First-principles data

PdScSn2 in P4/nmm was studied in DFT (PBEsol), where its density of states within about 0.2 eV of the Fermi level equals 0.555 states/eV per atom.
Y8AsP3Sb4 in I4/mmm was studied in PBEsol+SOC, where its formation energy equals -1.34 eV per atom.
Hf2NSc in R3m was studied in AM05, where its density of states within about 0.2 eV of the Fermi level equals 0.822 states/eV per atom and its mean Fermi velocity equals 2.294 10⁵ m/s.
Within DFT (PBEsol), Co2PdPt in P4/mmm ([001] axis strained uniaxially by +0.5%) is found to have a mean transverse strain of -0.160 %.